formula, case, functional, sum of the net atomic Bader charges over the adsorbate [e], adsorbate-induced work function change [eV]
"C2H4 on p(2×2)-O/Ru(0001), 0.25 ML O in hcp hollows", "coverage 0.99 per nm², intact", r2SCAN+rVV10, -0.07, -0.42